DFT results

* silanol-terminated SiO2 (α-cristobalite, (101) face) with 4.9 single ≡Si–OH sites per nm², O atom (in a molecule with no bond to the surface; bonded to H and C; accepting 2 H bonds from O, donating an H bond to O) of intact adsorbed EtOH, adsorbed at an areal density of 0.61/nm²: PBEsol ΔSCF on r2SCAN+rVV10 geometries (remark: its lab check passed, but had no case like this) O 1s core-electron binding energy (CEBE) from the adsorbate-free substrate's vacuum level on a scale anchored to one measured line 538.97 eV, XPS chemical shift of O 1s from the substrate component 1.03 eV